According to r²SCAN, the (100) surface of Cs2Rb2OAt2 in I4/mmm (8.5 Å film) has a surface energy γ of 0.18 J m⁻².
According to MS-B86bl, a (110)-oriented Ba1 Si1 Sr1 surface in F-43m, no. 216 (slab thickness = 10.9 Å) (remark: doubtful: it includes the strain energy of another functional's geometry) has a surface energy γ of 0.47 J m⁻².
According to r²SCAN, the (11-20) surface of NiAgCu3 in R3m (3.9 Å film) has a surface energy γ of 1.58 J m⁻².
At the MACE-MPA-0 (machine-learned potential) level, a (010)-oriented Ge4 Sc1 Ti1 surface in Amm2, no. 38 (slab thickness = 7.5 Å) shows a surface energy γ of 1.40 J m⁻².